Q: What does r²SCAN give for tetragonal HfZrCSi(1 1 0) surface in No. 123 (d_slab = 12.5 Å)?
A: The surface formation energy is 0.98 J m-2.

Q: What does r²SCAN give for the (10-11) surface of Ti3Al in P63/mmc (10.1 Å film)?
A: The E_vac − EF is 3.97 eV.